{"formula": "oxygen vacancy with an added hydrogen atom near the interface of amorphous HfO2 deposited on monolayer MoS2", "case": "1.1 angstroms inside the HfO2 (amorphous) from interface 1", "xc": "HSE06+D3(BJ)", "remark": "one site in one model; the passivant doesn't stay bonded at the defect; a broken-symmetry spin state; this method missed its lab check", "isotropic Mo-95 hyperfine coupling of the atom with the most spin (charge state 0) [MHz]": 42.8}